Calculated properties

We ran DFT (r2SCAN) on Ga5Al3N7P (P3m1) and found that its lattice constant a is 3.232 Å and its lattice constant c is 21.28 Å.
We ran DFT (r2SCAN) on a neutral Fe-on-Ti antisite (site 1 of 2) in Ti2Fe2Rh2GaAl (P-4m2) (32-atom cell, from the pure elements) (remark: doubtful) and found that its formation energy is 1.71 eV.
We ran DFT (PBEsol) on the Pt-Pd-Cu compound Pt2PdCu3 (P4/mmm) and found that its density of states within about 0.4 eV of the Fermi level is 1.060 states/eV per atom.
When the (110) surface plane of chromium nitride Cr4N (Fdd2) (slab thickness = 9.4 Å) is calculated with DFT (r2SCAN), the mean distance to the nearest neighbour is 1.909 Å, the distance between the film's outermost nuclei is 8.600 Å and the shortest distance between two atoms is 1.862 Å.